Lu2BiO2 (space group I4/mmm, No. 139) | DFT (r2SCAN) | V/N: 19 Å³/atom
YCo2Ge2(100) surface (space group P4/nmm, No. 129), 6.0-Å-thick slab | hybrid DFT (HSE06) (remark: doubtful: it includes the strain energy of another functional's geometry) | E_surf: 1.7 J/m2
CaRhSi (space group P4/nmm) | DFT (PBEsol) | density of states within about 0.2 eV of the Fermi energy: 0.476 states/eV per atom | Hill-averaged shear modulus GH: 51.86 GPa | Young's modulus (Voigt–Reuss–Hill average): 127.1 GPa | elastic stiffness constant C11: 178.6 GPa | elastic stiffness constant C12: 71.71 GPa | elastic stiffness constant C13: 46.22 GPa
Th5Pb3 (space group P6_3/mcm, No. 193), Zr atom occupying a Th lattice site (8-fold site), 1 out of 20 | r²SCAN+SOC | density of states within about 0.4 eV of the Fermi energy: 0.789 states/eV per atom
ordered Mg0.25Cd0.75S (space group P-4m2, No. 115) | hybrid DFT (HSE06) | unit-cell parameter a: 4.128 Å | c: 11.63 Å | ρ: 4.103 g cm⁻³ | average distance from each atom to its closest neighbor: 2.514 Å | mean Cd–neighbor distance (4 nearest neighbors): 2.548 Å
La3IrPt2 (space group C2/m, No. 12), Ag atom occupying a Pt lattice site (site 2 of 2), 1 out of 12 | hybrid DFT (HSE06) (remark: doubtful: it includes the strain energy of another functional's geometry) | substitution energy: 2.3 eV
Y2OsNiSi4 (space group Pm) | vdW-DF-cx | density of states within about 0.4 eV of the Fermi energy: 0.476 states/eV per atom
A15 Mo3Sn (space group Pm-3n, No. 223), Al atom occupying a Mo lattice site, 1 out of 24 | rev-vdW-DF2 | density of states within about 0.4 eV of the Fermi energy: 0.568 states/eV per atom
Mg3Ir2PtIn3(10-10) surface (space group P-62m, No. 189), 13.2-Å-thick slab | TM (remark: doubtful: it includes the strain energy of another functional's geometry) | E_surf: 1.5 J/m2
Mo7Ag (space group P4/mmm, No. 123), neutral Mo monovacancy (site 3 of 3), 32-atom simulation cell | HSE12s | density of states within about 0.4 eV of the Fermi energy: 0.693 states/eV per atom
BaAg2Al (space group R-3m), (10-10) surface, 7.9 Å film | DFT (PBEsol) | workfunction: 3.5 eV
CaBi2SnO6 (space group R3, No. 146), neutral O monovacancy (3-fold site), pure-element reservoirs, 40-atom supercell | DFT (PBEsol) | formation energy: 3.7 eV
rhombohedral BaTiO3, Cr atom occupying a Ti lattice site, 7.14% Cr doping | hybrid DFT (HSE06) | total spin moment per cell: 2 μ_B | largest single-site spin moment (m_max): 1.966 μ_B
Co2NiPtCu6 (space group Pm) | EAM (force field) | V/N: 12 Å³/atom
NiIn6Bi2 (space group P31m, No. 157), neutral Bi self-interstitial, 27-atom simulation cell | DFT (r2SCAN) (remark: doubtful: the cell, or its vacuum, may be too small for this result) | density of states within about 0.4 eV of the Fermi energy: 0.417 states/eV per atom
Zr4SnS8 (space group R-3m, No. 166), neutral Zr self-interstitial, 26-atom simulation cell | hybrid DFT (HSE06) | density of states within about 0.4 eV of the Fermi energy: 0.364 states/eV per atom